- NbCo<sub>2</sub>Pt (Fm-3m, cubic): HSE06 hybrid DFT DOS within ~0.2 eV of E<sub>F</sub> 0.368 states/eV per atom, degree of spin polarisation around E<sub>F</sub> 25.16 %, maximum atom-resolved spin moment 2.002 μ_B